DFT results

When the (102) facet of ZnCoSc2 (P4/mmm) is calculated with r²SCAN, the surface energy σ is 1.56 J m⁻².

We ran r²SCAN on the (021) facet of PdY3 (Pnma) and found that its surface energy σ is 1.13 J m⁻².